formula; space group; system; functional; remark; result
InAl5P2As4; P1; neutral antisite Al on the As sublattice (site 1 of 4), 24-atom supercell; GGA-PBEsol; doubtful: the moment doesn't fit the electron count, so bands are partly filled on this k-mesh; "theoretical widest gap near the Fermi level 0.274 eV; theoretical gap between filled and empty levels 0.000 eV"
RbCrI3; P-1; -; GGA-PBEsol; -; "theoretical widest gap near the Fermi level 0.479 eV; theoretical gap between filled and empty levels 0.000 eV"
Ga3SiCN3; Pm; neutral Si self-interstitial, 32-atom supercell; MS-B86bl; doubtful; theoretical widest gap near the Fermi level 1.026 eV
Cs2Li4AsSb; Pmm2; Pt substituting for Li (next to 1 As, 3 Li and 2 Sb), 1 in 16; RS-DDH; doubtful; "theoretical widest gap near the Fermi level 0.647 eV; theoretical gap between filled and empty levels 0.647 eV; net spin moment of the cell 1 μB"